Calculated properties

At the DFT-PBE level, B₂CrSiTa₄ (I4/mcm, no. 140) (no spin) shows a ΔHf of -0.69 eV per atom.

At the r2SCAN+U level, AlBi₂FeO₆ (Pc, no. 7) shows a density of 8.34 g cm⁻³ and an E_compound − E_competing phases of 42 meV per atom.

According to optB86b-vdW, TlPd2Se3 (P-3m1) has a density of 7.99 g cm⁻³, an E_compound − E_competing phases of -40 meV per atom and a density of states at the Fermi level of 0.07 per eV per atom.

At the r2SCAN+D3 level, IZr (R-3m, no. 166) shows a calculated band gap of 0.00 eV.

At the r2SCAN+rVV10 level, KNbO2 (P63/mmc) shows a net magnetic moment μ of 0.00 μ_B/atom.

At the DFT-r2SCAN level, Al₄Mn₈Y (I-4m2, no. 119) shows a ΔHf of -0.20 eV per atom.

According to r2SCAN+U, H₂MnO₃ (Cc, no. 9) has a calculated min. direct gap of 1.50 eV.

At the DFT-r2SCAN level, B₆FeMn₂Sm₄ (R-3m, no. 166) (remark: 4f moments left out) shows a largest local moment of 3.29 μB, a magnetization of 0.00 T, an abs((N_↑ − N_↓)/(N_↑ + N_↓)) at EF of 0.0 % and an energy of the lowest non-ferromagnetic order relative to the ferromagnetic state of -26.4 meV per magnetic atom.